Calculated properties

magnesium pyrovanadate (C2/c) by PBEsol+U -> theoretical widest gap near the Fermi level 3.281 eV, theoretical gap between filled and empty levels 3.281 eV
D019 WIr3 (P63/mmc), Co substituting for W, 1 in 6 by MACE-MPA-0 (machine-learned potential) -> substitution energy 1.52 eV
Sn₃Se₂S₄ (P1̄) by PET-OMat-S+D3(BJ) (machine-learned potential) -> bulk modulus 37 GPa
ReSeTe(001) surface (F4̄3m), 15.3 Å thick film by HSE -> work function 4.68 eV
cadmium indate (I4₁/amd), point defect Na_In, 1/8 substitution by r2SCAN0 -> theoretical gap between filled and empty levels 1.754 eV, net spin moment of the cell 2 μB, largest spin moment on one atom 0.500 μB
Sc2Sb (P4/nmm), (101) surface, 11.0 Å film by HISS+SOC -> theoretical band gap 0.00 eV
SrPbSe₂ (R3̄m) by HSE -> lattice constant a 4.403 Å, lattice constant c 21.64 Å, density 6.208 g/cm³, mean distance to the nearest neighbour 3.115 Å, shortest distance between two atoms 3.114 Å
ScInS₃ (Cc), point defect P_S (next to 2 In and 1 Sc), 1/18 substitution by DD-r2SCANH -> theoretical gap between filled and empty levels 1.776 eV, net spin moment of the cell 1 μB, largest spin moment on one atom 0.488 μB
Nb2C (Pnma) by r²SCAN -> density of states within about 0.4 eV of the Fermi level 0.379 states/eV per atom
SrPbPt₂F₁₂ (R3̄m) by GGA-PBEsol -> hole mass (harmonic mean over directions) 2.127 m_e, energy of mixing from PbPtF6 and SrPtF6 in the R-3m structure 0.063 meV/atom
La₄Pt₃Au (Pm3̄m), neutral point defect Au_La (next to 2 Au and 4 Pt), supercell of 32 atoms by GGA-PBEsol -> mean outward shift of the defect site's first shell of neighbours -0.206 Å, largest shift of a host atom 0.599 Å
SrLaCoH6 (F-43m), neutral La vacancy, 36-atom cell by r2SCAN-L -> density of states within about 0.4 eV of the Fermi level 0.211 states/eV per atom, spin polarisation near the Fermi level 42.45 %, largest spin moment on one atom 0.772 μB
Pt₃Ni₅ (P4/mmm) by GGA-PBEsol (remark: without LO-TO splitting) -> highest zone-center phonon 265 cm-1
YFeF₆ (C2/m), ultrathin sheet, thickness of 2 layers by r²SCAN -> ionization potential 9.02 eV
Cs2AgIrCl6 (Fm-3m) by GGA-PBEsol -> volume 25.4 Å³/atom
Ta₄Mo(001) surface (I4/mmm), 8.2 Å thick film by HSE (remark: doubtful: it includes the strain energy of another functional's geometry) -> surface energy 3.02 J/m2